DFT results

[r2SCAN+rVV10] hexagonal strontium oxychloride [P6_3mc], K at the Sr position (10-fold site), substituted fraction x = 1/16: net μ_spin per cell = 1 Bohr magnetons, largest on-site spin moment = 0.854 Bohr magnetons
[r²SCAN] monoclinic ScBi2SbSe6 [Cm], 2D sheet, 1 ML: CBM effective mass = 0.23 m0